Q: What does r2SCAN+U+rVV10 give for Cl4CoSr (No. 88)?
A: The net magnetic moment μ is 0.00 Bohr magnetons per atom.

Q: What does r2SCAN give for AgCaSr (No. 62)?
A: The net magnetic moment μ is 0.00 Bohr magnetons per atom.